DFT results

crystal, space group, case, method, remark, result
CH3* → CH2* + H* on Si-terminated HfSi(210) (b < c < a), -, -, rev-vdW-DF2, not checked against measurements, reaction energy (each species adsorbed separately) -0.16 eV
second transition state in the aqueous cleavage of the Si-O bond of Si(CH3)3-OSiH3 (a cluster model of a low-k organosilicate) by F⁻ with NH4⁺, -, "3 further explicit waters, etchant at 1 mol/L, its parts already together, associative path; at this point: Si-O breaks", ωB97M-V/SMD//B3LYP-D4, -, Si-O Wiberg bond order (bond to the leaving group) 0.19; intrinsic atomic orbital charge on the central Si 1.58 e; intrinsic atomic orbital charge on the leaving O -1.02 e
reaction CF3C(O)2CHC(CF3)O* → hfac* + O* on Ru(0001), -, hfac: hexafluoroacetylacetonate, harmonic transition-state theory on optB88-vdW//rev-vdW-DF2, the same calculation in rev-vdW-DF2 missed its lab check on barriers, "log10 of the forward rate constant in s⁻¹ (200 °C) 10.5; log10 of the forward rate constant in s⁻¹ (300 °C) 11.0; log10 of the forward rate constant in s⁻¹ (400 °C) 11.3; log10 of the backward rate constant in s⁻¹ (300 °C, per site at unit coverages) 0.4"
bare Mo(110), -, "Si atom (in SiH; bonded to H, and to 3 Mo of the surface; one of 2 alike) of the adsorbed product of the step Si2H6 → SiH3* + SiH3*, coverage 0.89 per nm²", r²SCAN on r²SCAN+rVV10 geometries, the product may have lower forms, "Bader charge of Si (ground state) 1.20 e; Bader charge of Si (with the core hole, counting its charge) 0.20 e; adsorbate's gain of Bader electrons with the core hole (which overstates the charge transfer) 1.65"
monoclinic AgCuO2, "C2/m, No. 12", r2SCAN-optimized geometry with lattice parameters b < c < a, r²SCAN + Boltzmann transport with a constant relaxation time, "this method missed its lab check on Hall coefficients for a constant mean free path; its Fermi surface is small, so slight doping could change this greatly; it has a gap, or nearly one, in some functional, so may be no metal; the lattice has imaginary phonons at 295 K in one or more functionals; so anisotropic that a polycrystal's value can lie far from the mean", ordinary weak-field Hall coefficient at 295 K (negative if electron-like) (averaged over directions) -29.6 ×10⁻¹⁰ m³/C
T-phase (P42/nmc) ZrO2 (112) film with 8 layers of metal ions and vacuum on both sides, -, "3.6 × 3.6 × 5.2 Å cell setting, bare surfaces, lateral lattice parameters relaxed, areas from the unrelaxed slab", HSE06 on r²SCAN+rVV10 geometries, "not checked against measurements; the film left that phase as it relaxed, and what it became depends on the search; the k-mesh can miss a band edge", ionisation energy (mean of both faces) 7.64 eV; electron affinity (mean of both faces) 2.54 eV; theoretical band gap (counting any surface states) 5.1 eV
gas-phase reaction Zr(OMe)4 + HF → ZrF(OMe)3 + MeOH, -, -, ωB97M-V//PBE0-D3(BJ), not checked against measurements, reaction enthalpy at 298 K -49.7 kJ/mol; Gibbs energy of reaction at 298 K and 1 bar -57 kJ/mol; Gibbs energy of reaction at 500 K and 1 bar -64 kJ/mol; Gibbs energy of reaction at 700 K and 1 bar -72 kJ/mol
"bare CoSi2(111), ending in a Si-Co-Si trilayer", -, "Cl atom (bonded to Si and Co of the surface) of reacted MoCl5 (split into Cl3Mo (on Co and Si), Cl (on Co and Si) and Cl (on Si)), coverage 0.91 per nm²", PBEsol ΔSCF on r²SCAN+rVV10 geometries, not checked against measurements; other products may be lower, "core-level Cl 2p3/2 binding-energy shift (relative to Cl bonded to H in gaseous HCl, after adding the adsorbate-free surface's work function) -3.36 eV"
an isolated pair of neutral Ca and Zn atoms, -, "lowest electronic state found, classical scattering by the repulsive part of the potential, by centre-of-mass energy", scalar-relativistic MP2, "not checked against measurements; less sure, as one determinant describes the pair poorly", momentum-transfer cross section (at 100 eV) 3.48 Å²; momentum-transfer cross section (at 300 eV) 2.01 Å²; momentum-transfer cross section (at 1000 eV) 1.04 Å²; momentum-transfer cross section (at 3000 eV) 0.520 Å²
gaseous Co(O2CH)2⁺, -, "triplet, cation of: bis(formato)cobalt", ωB97X-D3(BJ), -, Co-O distance (center to ligand) 1.872 Å; smallest O-Co-O angle 69 degrees; largest O-Co-O angle 180 degrees
underdense amorphous InGaZnO4 of density 4.75 g/cm³, -, "O atom (bonded to 1 In, 1 Ga and 1 Zn at 1.80 to 2.11 Å), sample 8, generated by quenching, no defect introduced", r²SCAN, such values missed their lab check; a learned potential made the glass, quadrupole coupling C_Q of ¹⁷O 4.03 MHz; field-gradient asymmetry η 0.13
the gas-phase silylation SiH3Cl + SiH4 → Si2H6 + HCl, -, -, transition-state theory with Eckart tunneling on CCSD(T)//ωB97X-D3(BJ), not checked against measurements, "log10 of the rate constant in cm³ molecule⁻¹ s⁻¹ (100 °C, high-pressure limit) -47.7; log10 of the rate constant in cm³ molecule⁻¹ s⁻¹ (200 °C, high-pressure limit) -40.2; log10 of the rate constant in cm³ molecule⁻¹ s⁻¹ (300 °C, high-pressure limit) -35.2; log10 of the rate constant in cm³ molecule⁻¹ s⁻¹ (400 °C, high-pressure limit) -31.7"
2H-molybdenum disulphide, -, Si dopant on a S site (SiS), DD-RSH-CAM, -, transition level above valence band (-1/-2) 1.10 eV; transition level below conduction band (-1/-2) 0.36 eV
hafnium lead carbide MAX phase, -, DFT-r2SCAN optimised crystal structure, r²SCAN + spin-orbit coupling + Boltzmann transport with a constant mean free path, the same calculation in r2SCAN missed its lab check; so anisotropic that a polycrystal's value can lie far from the mean, ordinary weak-field Hall coefficient at 295 K (negative if electron-like) (field along a) -4.49 ×10⁻¹⁰ m³/C; ordinary weak-field Hall coefficient at 295 K (negative if electron-like) (field along c) -1.38 ×10⁻¹⁰ m³/C; ordinary weak-field Hall coefficient at 295 K (negative if electron-like) (averaged over directions) -3.45 ×10⁻¹⁰ m³/C
dissociation of adsorbed SiF2N(CH3)2 into adsorbed SiFN(CH3)2 and an adsorbed F atom on Ni-terminated δ-Ni2Si(100) (axes b < a < c), -, -, harmonic transition-state theory on optB88-vdW//rev-vdW-DF2, the same calculation in rev-vdW-DF2 missed its lab check on barriers, "log10 of the forward rate constant in s⁻¹ (200 °C) 1.5; log10 of the forward rate constant in s⁻¹ (300 °C) 3.4; log10 of the forward rate constant in s⁻¹ (400 °C) 4.8; log10 of the backward rate constant in s⁻¹ (300 °C, per site at unit coverages) 9.6"
cubic Al3Sc (scandium trialuminide), "Pm-3m, No. 221", "Cu dopant on a Sc site (CuSc), element-rich limits at μi = μi(pure element) or where a vacancy formation energy reaches zero, other compounds neglected", RPBE on r²SCAN geometries, not checked against measurements, "solution energy (Al-rich, Cu from bulk Cu) 0.59 eV; solution energy (Sc-rich, Cu from bulk Cu) 2.33 eV"
C54 titanium disilicide, -, Cr dopant on a Ti site (CrTi), GGA-PBEsol, not checked against measurements, lowest principal value of the elastic dipole (positive if it expands the crystal) -7.5 eV; middle principal value of the elastic dipole (positive if it expands the crystal) -6.9 eV; highest principal value of the elastic dipole (positive if it expands the crystal) -6.2 eV
"the aqueous conversion of [Cd(C2H6O7P2)(H2O)4] (octahedral, singlet, ligand bound by 2 phosphoryl O, protonated at alcohol O and phosphoryl O ×2) to [Cd(C2H6O7P2)(H2O)5] (octahedral, singlet, ligand bound by 1 phosphoryl O, protonated at alcohol O and phosphoryl O ×2)", -, "balanced by liquid water; ligand, in any protonation state: 1-hydroxyethane-1,1-diphosphonate", PBE0-D3(BJ)/SMD//B3LYP-D4 with no outer waters, not checked against measurements, standard Gibbs energy change at 25 °C 11.5 kJ/mol
"Br atom transfer from adsorbed AlBrI to the Al-terminated Al3Ta(110) surface, leaving AlI*", -, -, RPBE//rev-vdW-DF2, -, activation barrier from the adsorbed reactant 0.45 eV
H/Si(100)-(2×1) at one H per dimer atom, -, "reaction Si-H* + HfCl4 → Si-HfCl3* + HCl, 1.18 nm² supercell", HSE06-D3(BJ)//r²SCAN+rVV10, r2SCAN+rVV10 missed its lab check on barriers, activation barrier (from the adsorbed state) 1.63 eV; transition-state energy (relative to the separated reactants) 0.94 eV
clean NiAl(110), -, "Cl atom (in ClSn; bonded to Sn, and to Al of the surface) of reacted SnCl4 (split into Cl3Sn (on Al and Ni) and Cl (on Al and Ni)), adsorption density 1.08 nm⁻²", r²SCAN+rVV10, other products may be lower, bond length Cl-Sn 2.68 Å; bond length Cl-Al (to the surface) 2.33 Å; height above the adsorbate-free surface's top heavy atom 2.4 Å
a-SiO2 with an OH site density of 4.1 sites/nm², -, "reaction Ru(tmm)(CO)3 → Ru(tmm)(CO)2* + CO (Ru(tmm)(CO)3 = tricarbonyl(trimethylenemethane)ruthenium) at a full inhibitor layer of (tert-butyl)(dimethylamino)dimethylsilane (bound by SiMe2(tBu)(NMe2) + H* → SiC6H15* + C2H7N; 2.1 per nm²), 1.45 nm² supercell", HSE06-D3(BJ)//r²SCAN+rVV10, not checked against measurements; one patch of a glass that a learned potential made; the slab has a lower form, reaction energy (from the separated reactants to the adsorbed products) 1.59 eV; reaction energy (from the separated reactants to the separated products) 1.41 eV
"H atom transfer from adsorbed SiHF2 to the Si-terminated NbSi2(10-12) surface, leaving SiF2*", -, -, harmonic transition-state theory on optB88-vdW//rev-vdW-DF2, the same calculation in rev-vdW-DF2 missed its lab check on barriers, "log10 of the forward rate constant in s⁻¹ (200 °C) 10.6; log10 of the forward rate constant in s⁻¹ (300 °C) 11.1; log10 of the forward rate constant in s⁻¹ (400 °C) 11.4; log10 of the backward rate constant in s⁻¹ (300 °C, per site at unit coverages) 8.6"
aqueous [MoOF4(OH)]²⁻, -, "octahedral, doublet", ωB97M-V/SMD//B3LYP-D4 with no outer waters, -, lowest Wiberg bond order from Mo to F 0.38; highest Wiberg bond order from Mo to F 0.51; Wiberg bond order from Mo to oxo 1.79; Wiberg bond order from Mo to hydroxide 0.66
the gas-phase reaction Si(CH3)3(OCH3) + HOSiH2OSiH2OH → Si(CH3)3(OSiH2OSiH2OH) + CH3OH, -, second reactant: a molecular model of a pair of neighbouring silanols; surface modeled: silica, ωB97X-D3(BJ), -, Si-O distance (new bond in the first product) 1.66 Å; Si-O Mayer bond order (new bond in the first product) 1.02; Hirshfeld charge on the Si at the reaction site in the first product 0.45 e; H-O distance (new bond in the second product) 0.96 Å; H-O Mayer bond order (new bond in the second product) 0.98
gas-phase dissociative ionization e⁻ + Si(vinyl)Cl3 → Si(vinyl)Cl2⁺ + Cl + 2 e⁻, -, -, B2GP-PLYP-D3(BJ)//ωB97X-D3(BJ), not checked against measurements, thermochemical threshold energy at 0 K 11.73 eV
Ti(C2H5)F3* ⟶ Ti(C2H4)F3* + H* at the Al-terminated (110) facet of γ-phase TiAl, -, -, rev-vdW-DF2, "the barrier may be too low, as DFT didn't follow the whole path", C-H distance in the transition state (breaking bond) 1.56 Å; magnitude of the transition state's imaginary frequency (rigid slab) 543 cm-1; zero-point correction to the forward barrier -0.12 eV
Cu atom occupying an Ta site in amorphous Ta2N, -, arithmetic mean over sites, r²SCAN, a learned potential made the glass, Bader charge of Cu -0.02 e; Bader volume of Cu 13.0 Å³; magnetic moment of Cu 0.0 μB; distance from Cu to its nearest atom 2.06 Å
HfAl2O5 in the amorphous state, -, "reaction Al-O + NH3 → Al-NH2 + H-O of one molecule with one Al-O bond, at one 1.83 Å bond picked for a low transition state and for a low product, with the attacked Al bonded to 4 O, and the leaving O to 2 Al and 1 Hf at angles of 109° and 132° to the bond", r²SCAN+rVV10, "barely checked against measurements; a learned potential made the glass; other bonds change too; probably about 0.2 eV too low, to judge by coupled cluster on molecules; the search is unsure in glasses with a metal; includes the molecule's move from another atom, where it may react more easily", activation barrier (from the molecule's lowest state beside the bond) 0.91 eV
gaseous TiI, -, -, ωB97M-V//PBE0-D3(BJ), -, ground-state spin multiplicity 4
non-crystalline In–Ga–Zn oxide with [In]:[Ga]:[Zn] = 2:1:1, -, "O atom (neighbours In at 2.08 Å (which has 6 O), In at 2.15 Å (4 O), In at 2.15 Å (5 O), In at 2.57 Å (5 O); 3.49 Å from the defect) at an O vacancy (charge 0; the missing O was bonded to 4 In; nearest metals In at 1.9 Å, In at 2.2 Å, In at 2.6 Å, In at 2.7 Å and Zn at 3.2 Å), convolved with a 1 eV broadening function, energies calibrated on the observed peak of ZnO", LAK with a full core hole on r²SCAN geometries, not checked against measurements; a learned potential made the glass, peak cross-section of the O K-edge absorption (1st of 3 peaks) 1.03 Mb; peak cross-section of the O K-edge absorption (2nd of 3 peaks) 0.53 Mb; peak cross-section of the O K-edge absorption (3rd of 3 peaks) 0.46 Mb
polar orthorhombic Hf0.5Zr0.5O2 (space group 29) with cation-site Sr at 9.38% and compensating O vacancies on 4.69% of the O sublattice, -, "cell and ions relaxed to zero stress, single Zr15Hf14Sr3O61 SQS cell", r²SCAN, not checked against measurements, mean optical permittivity 4.66